LiTlCd2Te4 [Pmn21]
functional: r2SCAN+rVV10
K<sub>0</sub>: 32 GPa

Cr<sub>4</sub>Si<sub>2</sub>O<sub>9</sub>F<sub>2</sub> [P321, No. 150]
functional: r2SCAN+U+rVV10
K<sub>0</sub>: 70 GPa